BaCaO3Pt [C2/m] (on the lattice of BaSrPtO3) was studied in DD-PBE0+SOC, where its theoretical band gap equals 2.22 eV.

CCl2Lu2 [R-3m] (at 4.5 GPa) was studied in HSE06+D3(BJ), where its volume equals 18.3 Å³ per atom.

Within GGA-PBEsol, ZnZr5 [P4/mmm] is found to have a bulk modulus of 100 GPa.

Within LDA, HfO8Pb2Si [I-4m2] is found to have a theoretical band gap of 1.22 eV.

Ba3Sb2O8 [R-3m] was studied in r²SCAN+D3(BJ), where its theoretical smallest direct gap equals 3.650 eV.

Within HSE06, AlLuNb2O8 [Cm] is found to have a theoretical band gap of 4.77 eV.

Within B3LYP, Bi4As2Se3 [P-3m1] (-2% uniaxial strain along [1-100]) is found to have a theoretical smallest direct gap of 1.209 eV.

CaClSTl [R3m] was studied in optPBE-vdW (remark: without LO-TO splitting), where its highest zone-center phonon equals 252 cm⁻¹.

Within r²SCAN, MnO2Se2Sr2Zn [Cm] is found to have a volume of 21.0 Å³ per atom.

In experiments on unstrained AgGaS2 (I-42d), the band gap is 2.62 eV (298 K). Within N12, chalcopyrite silver thiogallate (+0.75% uniaxial strain along [001]) is found to have a theoretical smallest direct gap of 1.438 eV.

HfInS [P4/nmm] was studied in WC, where its density of states within about 0.2 eV of the Fermi level equals 0.385 states/eV per atom.

GaIr2LaTi [I-4m2] was studied in r²SCAN, where its volume equals 19.3 Å³ per atom.

CaPZn [C2/m] was studied in PET-OMat-S (machine-learned potential) (remark: without LO-TO splitting), where its highest zone-center phonon equals 263 cm⁻¹.

Pb2SnS3 [Immm] was studied in HSE12s, where its theoretical smallest direct gap equals 0.262 eV.

LaYCN2O2 [P3m1] (at 15 GPa) was studied in HSE06, where its lattice constant a equals 3.712 Å, its lattice constant c equals 8.045 Å, its density equals 5.185 g/cm³, its mean distance to the nearest neighbour equals 1.789 Å, its shortest distance from N to its first shell of neighbours equals 1.211 Å and its longest distance from N to its first shell of neighbours equals 1.214 Å.

Mo3WN2 [Pmm2] (-1% uniaxial strain along [001]) was studied in PET-OMat-S (machine-learned potential) (remark: without LO-TO splitting), where its highest zone-center phonon equals 569 cm⁻¹.